Computed values

DLPNO-CCSD(T)/CBS//B3LYP-D4 plus ωB97M-V/SMD solvation predicts that the aqueous cleavage of the Si-Cl bond of SiCl(OH)2-Cl by HF2⁻ (3 further explicit waters, etchant at 1 mol/L, associative path) (remark: this method missed its lab check; the change with temperature is unreliable) has a log10 of the Eyring rate constant per bond (s⁻¹) at 80 °C and 1 M etchant of 5.7.
r2SCAN-D4/SMD//B3LYP-D4 predicts that OH⁻-induced Si–H bond rupture in SiH(SiH3)2-H (a molecular model of silicon) in aqueous media (6 added explicit waters, c(etchant) = 1 mol/L, along the associative path) (remark: this method missed its lab check; the change with temperature is unreliable) has a log10 of the Eyring rate constant per bond (s⁻¹) at 80 °C and 1 M etchant of 2.6.
ωB97M-V/C-PCM//B3LYP-D4 predicts that the wet chemical oxidation of the Si-Si bond of Si(OH)F2-SiH3 (Si cluster model) with aqueous H2O2 (1 M etchant, +3 explicit H2O, multi-step oxidation) (remark: this method missed its lab check; the change with temperature is unreliable) has a log10 of the Eyring rate constant per bond (s⁻¹) at 80 °C and 1 M etchant of -1.2.
ωB97M-V/C-PCM//B3LYP-D4 predicts that the aqueous cleavage of the Si-O bond of SiF3-OB(OH)2 (a cluster model of borosilicate glass) by water (helped by H3PO4) (3 further explicit waters, etchant at 1 mol/L, associative path) (remark: this method missed its lab check; the change with temperature is unreliable) has a log10 of the Eyring rate constant per bond (s⁻¹) at 80 °C and 1 M etchant of 2.5 and a log10 of the Eyring rate constant per bond (s⁻¹) at 160 °C and 1 M etchant of 2.4.
DLPNO-CCSD(T)/CBS//B3LYP-D4 plus ωB97M-V/SMD solvation gives Ge-H bond oxidation by H2O2 in water (SiGe cluster model GeH2(SiH3)-H) (single-step oxidation in 1 M etchant, 3 extra water molecules treated explicitly) (remark: this method missed its lab check; the change with temperature is unreliable; B3LYP-D4 and ωB97M-V disagree, so the saddle may be misplaced; ωB97M-V's barriers for Ge and SiGe are far above those from measured etch rates) a log10 of the Eyring rate constant per bond (s⁻¹) at 80 °C and 1 M etchant of -9.1.
PBE0-D3(BJ)/SMD//B3LYP-D4 gives the aqueous cleavage of the Si-O bond of SiF3-OSi(CH3)3 (a cluster model of a silylated oxide or low-k film) by HF (3 added explicit waters, c(etchant) = 1 mol/L, along the associative path) (remark: this method missed its lab check; the change with temperature is unreliable) a log10 of the Eyring rate constant per bond (s⁻¹) at 80 °C and 1 M etchant of 3.9.
PBE0-D3(BJ)/SMD//B3LYP-D4 gives the wet-etch step in which HF and H3O⁺ in water jointly break the Si-N bond of the SiCN cluster model Si(NH2)3-NHSi(CH3)3 (3 additional explicit water molecules, 1 M preassociated etchant, associative pathway) (remark: this method missed its lab check; the change with temperature is unreliable; probably overstates the barrier, as another protonated group would leave first; ωB97M-V's Si-N barriers are far below those from measured etch rates) a common logarithm of the transition-state theory (TST) rate per bond per second with 1 molar pre-associated etchant at 80 °C of 4.2.
PBE0-D3(BJ)/SMD//B3LYP-D4 gives the aqueous cleavage of the Si-C bond of Si(CH3)3-CH3 (a cluster model of a low-k organosilicate) by HF (3 further explicit waters, etchant at 1 mol/L, direct path with no adduct) (remark: this method missed its lab check; the change with temperature is unreliable) a log10 of the Eyring rate constant per bond (s⁻¹) at 80 °C and 1 M etchant of -12.0.
DLPNO-CCSD(T)/CBS//B3LYP-D4 plus ωB97M-V/SMD solvation gives the aqueous cleavage of the Si-O bond of SiH2(SiH3)-OH (a cluster model of silicon) by HF with H3O⁺ (3 further explicit waters, etchant at 1 mol/L, its parts already together, associative path) (remark: this method missed its lab check; the change with temperature is unreliable) a common logarithm of the transition-state theory (TST) rate per bond per second with 1 molar pre-associated etchant at 80 °C of 3.2.
LC-ωPBE-D3(BJ)/SMD//B3LYP-D4 predicts that aqueous In-N scission with OH⁻ as the etching species (In(OH)F(H2O)-NHIn(OH)2(H2O) cluster for InN) (1 M etchant, +3 explicit H2O, hydrolytic cleavage) (remark: this method missed its lab check; the change with temperature is unreliable; the metal has fewer neighbors than in many solids, so may react far more easily than its film; the metal may hold too few waters; ωB97M-V's barriers on metals are below measured ones; forms with a further bridge, which can be much lower, were left out) has a log10 of the Eyring rate constant per bond (s⁻¹) at 80 °C and 1 M etchant of 3.5.
r2SCAN-D4/SMD//B3LYP-D4 predicts that Ge–H bond rupture by H2O attack on the Ge model cluster GeH(GeH3)2–H in liquid water (no further explicit waters, etchant at 1 mol/L, direct path with no adduct) (remark: this method missed its lab check; the change with temperature is unreliable; ωB97M-V's barriers for Ge and SiGe are far above those from measured etch rates) has a decadic logarithm of the Eyring–Polanyi rate per bond in s⁻¹ at 80 °C in neat water of -17.6 and a decadic logarithm of the Eyring–Polanyi rate per bond in s⁻¹ at 160 °C in neat water of -12.8.
DLPNO-CCSD(T)/CBS//B3LYP-D4 plus ωB97M-V/SMD solvation gives aqueous Si-Ge scission with HF2⁻ as the etching species (Si(GeH3)(OH)2-GeH3 cluster for SiGe) (3 added explicit waters, c(etchant) = 1 mol/L, along the associative path) (remark: this method missed its lab check; the change with temperature is unreliable; ωB97M-V's barriers for Ge and SiGe are far above those from measured etch rates) a log10 of the Eyring rate constant per bond (s⁻¹) at 80 °C and 1 M etchant of 2.4.
PBE0-D3(BJ)/SMD//B3LYP-D4 gives the oxidation of the Si–Ge bond in Si(OSiH3)(GeH3)2-GeH3 (a cluster model of native-oxide-covered SiGe) by aqueous peracetic acid (single-step oxidation in 1 M etchant, 3 extra water molecules treated explicitly) (remark: this method missed its lab check; the change with temperature is unreliable; ωB97M-V's barriers for Ge and SiGe are far above those from measured etch rates) a log10 of the Eyring rate constant per bond (s⁻¹) at 80 °C and 1 M etchant of -2.1.
r2SCAN-D4/SMD//B3LYP-D4 predicts that aqueous germanium–hydrogen bond oxidation in the Ge(SiH3)3–H cluster model of SiGe with HO2⁻ as the oxidizing agent (single-step oxidation in 1 M etchant, 3 extra water molecules treated explicitly) (remark: this method missed its lab check; the change with temperature is unreliable; ωB97M-V's barriers for Ge and SiGe are far above those from measured etch rates) has a log10 of the Eyring rate constant per bond (s⁻¹) at 80 °C and 1 M etchant of 1.9.
DLPNO-CCSD(T)/CBS//B3LYP-D4 plus ωB97M-V/SMD solvation gives Si–Si bond cleavage in the silicon cluster model Si(SiH3)(OH)2-SiH3 by HF with HCl in aqueous solution (3 additional explicit water molecules, 1 M preassociated etchant, associative pathway) (remark: this method missed its lab check; the change with temperature is unreliable) a common logarithm of the transition-state theory (TST) rate per bond per second with 1 molar pre-associated etchant at 80 °C of -2.0.
ωB97M-V/C-PCM//B3LYP-D4 predicts that the aqueous oxidation of the Ge-Si bond of GeH2(SiH3)-SiH3 (a cluster model of SiGe) by HO2⁻ (1 further explicit water, etchant at 1 mol/L, multistep oxidation) (remark: this method missed its lab check; the change with temperature is unreliable; with so few waters the separated reactants lie too high, so the etchant seems too reactive; ωB97M-V's barriers for Ge and SiGe are far above those from measured etch rates) has a log10 of the Eyring rate constant per bond (s⁻¹) at 80 °C and 1 M etchant of 6.8.
ωB97M-V/C-PCM//B3LYP-D4 predicts that the reaction of H2SO4 with Si(OH)2F–OSi(OH)3 (model compound for SiO2) that cleaves the Si–O linkage in aqueous solution (3 additional explicit water molecules, 1 M preassociated etchant, associative pathway) (remark: this method missed its lab check; the change with temperature is unreliable) has a common logarithm of the transition-state theory (TST) rate per bond per second with 1 molar pre-associated etchant at 80 °C of 0.3 and a common logarithm of the transition-state theory (TST) rate per bond per second with 1 molar pre-associated etchant at 160 °C of 0.4.
ωB97M-V/C-PCM//B3LYP-D4 gives the aqueous oxidation of the Si-Si bond of SiH2(OH)-Si(SiH3)(GeH3)2 (a cluster model of SiGe) by peracetic acid (3 further explicit waters, etchant at 1 mol/L, multistep oxidation) (remark: this method missed its lab check; the change with temperature is unreliable) a log10 of the Eyring rate constant per bond (s⁻¹) at 80 °C and 1 M etchant of -3.9.
r2SCAN-D4/SMD//B3LYP-D4 gives the aqueous cleavage of the Si-H bond of SiH-H on an edge of a ten-atom cage cut from silicon and capped with H, as on a (100) face (a cluster model of silicon) by F⁻ (3 added explicit waters, c(etchant) = 1 mol/L, along the associative path) (remark: this method missed its lab check; the change with temperature is unreliable) a log10 of the Eyring rate constant per bond (s⁻¹) at 80 °C and 1 M etchant of -4.0.
ωB97M-V/C-PCM//B3LYP-D4 predicts that the reaction in water in which H2O2 oxidizes the Si–H bond of SiH(SiH3)2–H (a molecular model of silicon) (1 M etchant, +3 explicit H2O, multi-step oxidation) (remark: this method missed its lab check; the change with temperature is unreliable) has a log10 of the Eyring rate constant per bond (s⁻¹) at 80 °C and 1 M etchant of -10.5.
ωB97M-V/C-PCM//B3LYP-D4 gives the aqueous cleavage of the Si-O bond of SiF3-OSiH3 (a cluster model of SiO2) by H3PO4 (3 further explicit waters, etchant at 1 mol/L, associative path) (remark: this method missed its lab check; the change with temperature is unreliable) a log10 of the Eyring rate constant per bond (s⁻¹) at 80 °C and 1 M etchant of 2.7 and a log10 of the Eyring rate constant per bond (s⁻¹) at 160 °C and 1 M etchant of 2.6.
r2SCAN-D4/SMD//B3LYP-D4 predicts that the aqueous cleavage of the Si-F bond of Si(SiH3)3-F (a cluster model of silicon after a halogen's etch) by OH⁻ (4 further explicit waters, etchant at 1 mol/L, associative path) (remark: this method missed its lab check; the change with temperature is unreliable) has a log10 of the Eyring rate constant per bond (s⁻¹) at 80 °C and 1 M etchant of 9.1.
ωB97M-V/C-PCM//B3LYP-D4 predicts that the aqueous cleavage of the Si-O bond of Si(OH)3-OH by acetic acid (3 added explicit waters, c(etchant) = 1 mol/L, along the associative path) (remark: this method missed its lab check; the change with temperature is unreliable) has a log10 of the Eyring rate constant per bond (s⁻¹) at 80 °C and 1 M etchant of 1.1.
r2SCAN-D4/SMD//B3LYP-D4 gives the wet-etch step in which HF and H3O⁺ in water jointly break the Zr-O bond of the ZrO2 cluster model Zr(OH)3-OZr(OH)3 (reactants plus 3 explicit H2O, preformed etchant complex conc. 1 M, incoming group attaches to the metal first) (remark: this method missed its lab check; the change with temperature is unreliable; the metal has fewer neighbors than in many solids, so may react far more easily than its film; the metal may hold too few waters; ωB97M-V's barriers on metals are below measured ones; forms with a further bridge, which can be much lower, were left out) a common logarithm of the transition-state theory (TST) rate per bond per second with 1 molar pre-associated etchant at 80 °C of 6.3.